## Hf4Fe7Ge6 (Im-3m)
DFT (r2SCAN) results
mean Bader charge (Hf): 1.57 e
mean Bader charge (Fe): -0.18 e
mean Bader charge (Ge): -0.83 e

## Ca2MnPt4Si3 (P-4m2)
DFT (r2SCAN) results
mean Bader charge (Ca): 1.44 e
mean Bader charge (Mn): 0.83 e
mean Bader charge (Pt): -1.57 e
mean Bader charge (Si): 0.85 e

## orthorhombic C8H6BrNS (P2_12_12_1, #19)
r2SCAN+rVV10 results
mean Bader charge (C): 0.07 e
mean Bader charge (H): 0.09 e
mean Bader charge (N): -1.31 e
mean Bader charge (S): 0.27 e
mean Bader charge (Br): -0.06 e

## tetragonal MgPtCu2 (I-4m2, #119)
DFT (r2SCAN) results
mean Bader charge (Mg): 1.61 e
mean Bader charge (Pt): -1.38 e
mean Bader charge (Cu): -0.12 e

## orthorhombic La2RhPd (Amm2, #38)
DFT (r2SCAN) results
mean Bader charge (La): 1.33 e
mean Bader charge (Rh): -1.38 e
mean Bader charge (Pd): -1.29 e

## orthorhombic K2CuSnCl5 (Cmc2_1, #36)
r2SCAN+rVV10 results
mean Bader charge (K): 0.86 e
mean Bader charge (Cu): 0.61 e
mean Bader charge (Sn): 1.30 e
mean Bader charge (Cl): -0.72 e

## monoclinic Tl4I3Br (P2/c, #13)
r2SCAN+rVV10 results
mean Bader charge (Tl): 0.61 e
mean Bader charge (I): -0.59 e
mean Bader charge (Br): -0.68 e

## monoclinic Mg3Ir4Al7 (C2/m, #12)
DFT (r2SCAN) results
mean Bader charge (Mg): 1.58 e
mean Bader charge (Ir): -4.25 e
mean Bader charge (Al): 1.75 e

## orthorhombic Hf3Zr3Sn2 (Pmmm, #47)
DFT (r2SCAN) results
mean Bader charge (Hf): 0.45 e
mean Bader charge (Zr): 0.63 e
mean Bader charge (Sn): -1.62 e

## TlCeP2S6 (P21/c)
DFT (r2SCAN) results
mean Bader charge (Tl): 0.69 e
mean Bader charge (Ce): 1.95 e
mean Bader charge (P): 1.39 e
mean Bader charge (S): -0.90 e

## tetragonal Cu3NiS4 (I-42m, #121)
DFT (r2SCAN) results
mean Bader charge (Cu): 0.64 e
mean Bader charge (Ni): 0.73 e
mean Bader charge (S): -0.66 e

## tetragonal Pd12CuGa3 (P4/mmm, #123)
DFT (r2SCAN) results
mean Bader charge (Pd): -0.20 e
mean Bader charge (Cu): 0.32 e
mean Bader charge (Ga): 0.70 e

## K2Na4Fe2O5 (P42/mnm)
r2SCAN+U results
mean Bader charge (K): 0.78 e
mean Bader charge (Na): 0.85 e
mean Bader charge (Fe): 1.10 e
mean Bader charge (O): -1.44 e

## triclinic C10H16N4O7Zn (P-1, #2)
r2SCAN+rVV10 results
mean Bader charge (N): -1.26 e
mean Bader charge (H): 0.38 e
mean Bader charge (Zn): 1.28 e
mean Bader charge (C): 0.66 e
mean Bader charge (O): -1.28 e

## cubic In3GaSb4 (P-43m, #215)
r2SCAN+rVV10 results
mean Bader charge (In): 0.52 e
mean Bader charge (Ga): 0.41 e
mean Bader charge (Sb): -0.49 e

## cubic VNi7 (Fm-3m, #225)
DFT (r2SCAN) results
mean Bader charge (V): 1.10 e
mean Bader charge (Ni): -0.16 e

## SrNi2Si2N (I4/mmm)
DFT (r2SCAN) results
mean Bader charge (Sr): 1.45 e
mean Bader charge (Ni): -0.51 e
mean Bader charge (Si): 0.94 e
mean Bader charge (N): -2.30 e

## monoclinic Ba3PI2 (C2/m, #12)
r2SCAN+rVV10 results
mean Bader charge (Ba): 1.27 e
mean Bader charge (P): -2.00 e
mean Bader charge (I): -0.91 e

## CaTi2Ir3 (P4/mmm)
DFT (r2SCAN) results
mean Bader charge (Ca): 1.30 e
mean Bader charge (Ti): 1.60 e
mean Bader charge (Ir): -1.50 e

## monoclinic Ni2Al5 (C2/c, #15)
DFT (r2SCAN) results
mean Bader charge (Ni): -3.84 e
mean Bader charge (Al): 1.53 e

## cubic Ca3Pd4Al4 (I-43m, #217)
DFT (r2SCAN) results
mean Bader charge (Ca): 1.41 e
mean Bader charge (Pd): -2.50 e
mean Bader charge (Al): 1.45 e

## orthorhombic YNiGaGe2 (Cmmm, #65)
DFT (r2SCAN) results
mean Bader charge (Y): 1.71 e
mean Bader charge (Ni): -0.68 e
mean Bader charge (Ga): 0.07 e
mean Bader charge (Ge): -0.55 e

## tetragonal CsK2TeF (P4/mmm, #123)
r2SCAN+rVV10 results
mean Bader charge (Cs): 0.74 e
mean Bader charge (K): 0.82 e
mean Bader charge (Te): -1.51 e
mean Bader charge (F): -0.88 e

## C14H15BrN2O2 (C2)
r2SCAN+rVV10 results
mean Bader charge (C): 0.27 e
mean Bader charge (H): 0.08 e
mean Bader charge (O): -1.23 e
mean Bader charge (N): -1.30 e
mean Bader charge (Br): -0.04 e